{"compound": "La2NiLiSi4", "space_group": "Amm2", "method": "PBEsol+DMFT", "calculated band gap [eV]": 0.00}
{"compound": "AuSbO2", "space_group": "R-3m", "method": "HSE", "formation energy [eV per atom]": 0.30}
{"compound": "Ba4Al6O12Se", "space_group": "I-43m", "method": "HSE", "volume [Å³ per atom]": 18.9}
{"compound": "GdNbO4", "space_group": "C2/c", "system": "+1% biaxial strain in the (001) plane", "method": "GGA-PBEsol", "largest spin moment on one atom [μB]": 6.878, "energy relative to the unstrained cell [meV/atom]": 1.446, "mean in-plane stress, positive in tension [GPa]": 1.810}
{"compound": "NpAsTe", "space_group": "P4/nmm", "system": "+2% strain applied along the [001] axis", "method": "GGA-PBEsol", "density of states within about 0.2 eV of the Fermi level [states/eV per atom]": 2.571, "spin polarisation near the Fermi level [%]": 92.63, "largest spin moment on one atom [μB]": 3.420, "energy relative to the unstrained cell [meV/atom]": 1.733, "uniaxial stress, positive in tension [GPa]": 1.335}
{"compound": "VO2", "space_group": "Cmcm", "system": "under biaxial strain of +1.5% in the (001) plane", "method": "GGA-PBEsol", "density of states within about 0.4 eV of the Fermi level [states/eV per atom]": 0.423, "spin polarisation near the Fermi level [%]": 81.96, "largest spin moment on one atom [μB]": 1.573, "energy relative to the unstrained cell [meV/atom]": 3.514, "mean in-plane stress, positive in tension [GPa]": 3.668}
{"compound": "KNi2S2", "space_group": "I4/mmm", "method": "HSE", "remark": "doubtful: it relaxed to a cell whose proportions differ from the given one's by over 8%", "formation energy [eV per atom]": -0.59}
{"compound": "t-Se", "experiment": "a = 4.36, c = 4.96 Å (γ), density = 4.81 g/cm³ (gray (metallic), hexagonal, 293 K)", "method": "HSE06+D3", "lattice constant c [Å]": 4.898, "density [g/cm³]": 4.421, "mean distance to the nearest neighbour [Å]": 2.348, "shortest distance from Se to its first shell of neighbours [Å]": 2.348, "longest distance from Se to its first shell of neighbours [Å]": 2.348}
{"compound": "YPtSn", "space_group": "F-43m", "method": "GGA-PBEsol", "bulk modulus [GPa]": 104}
{"compound": "Cs2AgRhCl6", "space_group": "Fm-3m", "system": "lattice fixed to that of Rb2AgRhCl6", "method": "GGA-PBEsol", "calculated smallest direct gap [eV]": 0.448}
{"compound": "BaBiSe2F", "space_group": "P4/nmm", "method": "GLLB-SC", "electron effective mass [electron masses]": 0.18}
{"compound": "Sc3Al2Ga2N7", "space_group": "R3m", "method": "WC", "remark": "doubtful: it includes the strain energy of another functional's geometry", "formation energy [eV per atom]": -1.49}